First-principles data

a C vacancy near the interface of SiO2 on 4H-SiC(11-20), 2.3 Å into the 4H-SiC from interface 1, at a site bonded to 4 Si | HSE (remark: one site in one model; involves a charge that breaks a bond of the interface's own; this method missed its lab check) | vertical level above valence band of 4H-SiC (charge -1 to -2) 3.52 eV | relaxation energy after the vertical transition (charge -1 to -2) 0.42 eV | vertical level above valence band of 4H-SiC (charge -2 to -1) 2.58 eV | relaxation energy after the vertical transition (charge -2 to -1) 0.52 eV | mass-weighted displacement ΔQ between the charge states (-1/-2) 1.7 amu^½ Å